Mn7Pd9 (space group I4/mmm) (at 6 GPa) was studied in PET-OMat-S (machine-learned potential) (remark: not the ground state), where its atomic volume equals 14 Å³/atom.
AuCl4Tl (space group C2/m) was studied in SCAN (remark: doubtful: it includes the strain energy of another functional's geometry), where its E_form equals -0.7 eV atom⁻¹.
Within mBJ, Ba4Hf3O10 (space group I4/mmm) (remark: doubtful) is found to have a reciprocal of the direction-averaged inverse hole effective mass of 1.716 m_0.
Al5Co2Ni2Rh (space group P4mm) was studied in WC (remark: doubtful), where its magnetization M equals 0.1 Bohr magnetons per atom.
O4PtSi2 (space group P2_1/c) was studied in r2SCAN+rVV10, where its average of the 2 shortest interatomic distances from the Si site equals 1.761 Å.
Al6CoNi2Pt3 (space group Pm) (on the lattice of CoNi2Cu3Al6) was studied in DFT (PBEsol), where its magnetization M equals 0.0 Bohr magnetons per atom.
Within hybrid DFT (HSE06), C2LuNi (space group P4/nmm) is found to have an atomic volume of 11 Å³/atom.
F7Na3Ru (space group Cm) was studied in DFT (PBEsol), where its Hill shear modulus equals 11.76 GPa, its VRH-averaged elastic modulus E equals 31.06 GPa, its highest spin moment of any atom equals 1.260 Bohr magnetons, its Poisson's ratio νH in the Hill approximation equals 0.321, its polycrystalline longitudinal sound velocity equals 3.680 km/s and its transverse wave speed cT in a polycrystalline solid equals 1.890 km/s.
Within DFT (r2SCAN), CaIr3NbTa (space group I4/mmm) is found to have a calculated E_gap of 0.0 eV.
MoN2Ta3 (space group P3m1) was studied in AM05, where its E_form equals -0.7 eV atom⁻¹.
Within DFT (PBEsol), BiF6V (space group Fm-3m) is found to have an electron spin polarization in an energy window around EF of 100 % and a highest spin moment of any atom of 1.805 Bohr magnetons.
Within SCAN0, Rb2CaMgSb2 (space group P-4m2) (-1% uniaxial strain along [001]) is found to have an atomic volume of 37 Å³/atom.